First-principles data

| Formula | Symmetry | Method | Result |
|---|---|---|---|
| GaAlSe$_3$ | Cmc2$_1$, orthorhombic | r2SCAN+rVV10 and r2SCAN | frequency of the most intense Raman mode 192 cm^-1; percent area of the most intense Raman band 32; Raman scattering efficiency S of the strongest mode 1800 ×10⁻⁹ per cm per sr; Raman scattering efficiency integrated over the whole spectrum 5700 ×10⁻⁹ per cm per sr; mean optical dielectric constant 6.80 |
| Zr$_3$Pd$_4$Sb$_4$ | I$\bar{4}$2m, tetragonal | DFT (r2SCAN) | highest thickness-shear piezoelectric coupling K² 0.1 %; maximum e$_{31}$,f 0.09 C/m2; energy-harvesting figure of merit FOM_max 0.04 GPa |